Simulation summary

PET-OMat-S+D3(BJ) (machine-learned potential) predicts that a neutral N vacancy defect in CaINSr (P63mc, No. 186) (32-atom cell, from the pure elements) has a defect formation enthalpy ΔHf of 3.17 eV. r2SCAN+SOC gives the InSn(001) surface (Pmmn, No. 59) (6.7 Å film) a density of states N(E) averaged over approximately EF ± 0.2 eV of 0.321 states/eV per atom. DFT-PBEsol predicts that the Au2BiSn(100) surface (Pmmn, No. 59) (4.4 Å film) (remark: doubtful) has a WF of 4.13 eV. HSEsol predicts that Ba3SeSrTe3 (Amm2, No. 38) (remark: doubtful: it includes the strain energy of another functional's geometry) has an enthalpy of mixing ΔH_mix from the Cmmm end members Ba4SeTe3 and Sr4SeTe3 of 12.70 meV per atom. DFT (r2SCAN) predicts that Sc replacing Zr (6-fold site) in hexagonal OZr (11.1% Sc) has a unit-cell edge length a of 5.308 angstrom, a length of lattice vector c of 3.139 angstrom, a mean dopant-site bond length (CN = 6) of 2.235 angstrom and a relative change in mean atomic volume of -0.792 %. DFT (r2SCAN) predicts that In5Ga3P4As4 (Cm) has a volume per atom of 24.9 Å3/atom. DFT-PBEsol gives the Cd4O5Zn(11-20) surface (R3m, No. 160) (3.5 Å film) an electron affinity χ of 4.27 eV. hybrid DFT (HSE06) predicts that HgSeTeZn (C2, No. 5) (remark: doubtful: it includes the strain energy of another functional's geometry) has an enthalpy of mixing ΔH_mix from the I-42m end members Hg2SeTe and Zn2SeTe of 9.576 meV per atom. DFT (r2SCAN) gives the Ca2Rh2Zn(100) surface (C2/c, No. 15) (14.1 Å film) an average nearest-neighbor distance of 2.650 angstrom, an extent of the slab's atomic coordinates along the surface normal of 12.39 angstrom and a minimum nearest-neighbour distance of 2.447 angstrom. SOGGA gives Hg2NiTeO6 (R-3) (remark: not the ground state) a largest local magnetic moment (spin contribution) of 1.562 μB. hybrid DFT (HSE06) predicts that Cd replacing Ca (18-fold site) in Ca3Pt4Zn7 (P-1, No. 2) (1 in 6) has a ΔE_sub of 1.62 eV. PET-OMAD-S (machine-learned potential) gives a neutral Hg vacancy defect (site 1 of 3) in Hg3Se5Zn2 (Cm, No. 8) (30-atom cell, from the pure elements) a defect formation enthalpy ΔHf of 1.80 eV. MS1 predicts that a (100) surface slab of Ir8Rh (about 8 Å thick ({110} on the underlying cubic axes), with Co for the outermost Ir) has a density of states N(E) averaged over approximately EF ± 0.2 eV of 1.097 states/eV per atom, a spin polarization around the Fermi energy of -2.83 % and a largest local magnetic moment (spin contribution) of 2.016 μB. DFT (r2SCAN) predicts that Si replacing Al in Al2MgPt9 (P4/mmm, No. 123) (1 in 8) has a unit-cell edge length a of 3.899 angstrom, a length of lattice vector c of 11.75 angstrom, a mean dopant-site bond length (CN = 12) of 2.778 angstrom and a relative change in mean atomic volume of 0.194 %. DFT-PBEsol predicts that Ga replacing Al in AlCCr2 (R-3m, No. 166) (1 in 7) (remark: doubtful: the average over energy may be far from the value at the Fermi level itself, and can even change the other way) has a spin polarization around the Fermi energy of -11.69 %. DFT-PBEsol predicts that Au replacing Pt in Mg2PtSiSr (I4mm, No. 107) (1 in 5) has a ΔE_sub of 0.34 eV. MACE-MPA-0 (machine-learned potential) predicts that the (110) surface of Cr8Ru (I4/mmm) (6.0 Å film) has a specific surface energy of 3.03 J m-2. SOGGA gives I3Re (P21/m, No. 11) a calculated largest spacing between adjacent energy levels near the Fermi level of 0.882 eV and a calculated energy of the lowest unoccupied state relative to the highest occupied state of 0.882 eV. DFT-PBEsol gives the Pd2PtSn3Y3(10-10) surface (P-62m, No. 189) (6.4 Å film) a specific surface energy of 1.43 J m-2. DFT (r2SCAN) gives the Mo2Ta5(001) surface (C2/m, No. 12) (7.2 Å film) an average nearest-neighbor distance of 2.666 angstrom, an extent of the slab's atomic coordinates along the surface normal of 5.863 angstrom and a minimum nearest-neighbour distance of 2.601 angstrom. HSE06+D3(BJ) gives a neutral Si self-interstitial in N2SiZn (R3m, No. 160) (28-atom cell, from the pure elements) (remark: doubtful: it includes the strain energy of another functional's geometry) a defect formation enthalpy ΔHf of 3.07 eV. DFT (r2SCAN) predicts that the NiRhY4(001) surface (C2/c, No. 15) (5.0 Å film) has a specific surface energy of 1.00 J m-2. HSEsol predicts that a neutral C vacancy defect in CHf4N3 (P4/mmm, No. 123) (32-atom cell) has a density of states N(E) averaged over approximately EF ± 0.4 eV of 0.238 states/eV per atom. DFT (r2SCAN) predicts that Ni replacing Rh in InO6RhSr3 (R-3c, No. 167) (1 in 4) has a net spin magnetic moment per cell of 1 μB and a largest local magnetic moment (spin contribution) of 1.032 μB.